Calculations on Ag2 Ba2 S5 Se1 Y2 [Cm] with r²SCAN+SOC (remark: doubtful: it includes the strain energy of another functional's geometry) yield an E_form of -1.89 eV per atom. Calculations on Cd3 Mg1 Pd6 Si2 [R3m] with r²SCAN yield a calculated band-gap energy of 0.00 eV. Calculations on Zr4W [I4/m] with PBEsol yield a volume of 20.7 Å³/atom. Calculations on Ba2 Na1 Sr1 [F-43m] with MACE-MPA-0 (machine-learned potential) yield a volume of 56.3 Å³/atom. Calculations on Hf2 Nb1 Rh6 Zn3 [Immm] (-0.75% axial strain in the [010] direction) with PBEsol yield a N(E) within ~0.4 eV of EF of 0.450 states/eV per atom, a strain-induced change in total energy of 0.183 meV per atom and a tension-positive uniaxial stress of -0.666 GPa. With PBEsol, we obtain for Cu2 Ga2 Y1 [I4/mmm] (in the unit cell of YZn₂Ga₂) a phonon contribution to the basal-plane electrical resistivity at 300 K of 12.84 uOhm cm, a phonon-limited resistivity along the c axis at 300 K of 21.45 uOhm cm, an EPC constant λ of 0.486 and a 300 K electron mean free path of 6.916 nm. Calculations on Cd2 Mg1 Te4 Zn1 [Pmm2] with LDA (remark: doubtful: it includes the strain energy of another functional's geometry) yield an E_form of -0.46 eV per atom. Calculations on Li1 Sc1 Se2 [R-3m] with LAK yield an E_form of -1.74 eV per atom.